[PBE0-D3(BJ)/SMD//B3LYP-D4] the aqueous cleavage of the Ge-Ge bond of Ge(OH)2-Ge on an edge of a ten-atom cage cut from germanium and capped with H, as on a (100) face (a cluster model of germanium) by F⁻, 3 further explicit waters, etchant at 1 mol/L, associative path (remark: this method missed its lab check): free energy of the pre-reaction complex with respect to the isolated reactants at 25 °C = 18.3 kJ mol⁻¹, activation free energy from the separated reactants to the first transition state (Ge–F bond formation) at 25 °C = 70.2 kJ mol⁻¹, free energy of intermediate 1 (adduct) at 25 °C with respect to the separated reactants = 47.8 kJ mol⁻¹, Gibbs free energy of TS2 (Ge–Ge bond cleavage) relative to the separated reactants at 25 °C = 101.1 kJ mol⁻¹, Gibbs free energy of the second intermediate (bond cleaved, new group on the central atom) relative to the separated reactants at 25 °C = 94.3 kJ mol⁻¹, Gibbs energy ΔG of transition state 3 (hydrogen transfer step) with respect to infinitely separated reactants at 25 °C = 117.9 kJ mol⁻¹
[r²SCAN] molybdenum disilicide (MoSi2) (I4/mmm, No. 139), iridium diffusion via vacancies, on Mo's site, paired with a vacancy of Mo, rich limits set by the pure elements or spontaneous vacancies, ignoring other compounds (remark: this method missed its lab check; may not be converged with the cell's size; an upper bound; diffusion in real samples may be far faster): activation energy of diffusion with equilibrium vacancies, Mo-rich = 9.90 eV, activation energy of diffusion with equilibrium vacancies, Si-rich = 8.49 eV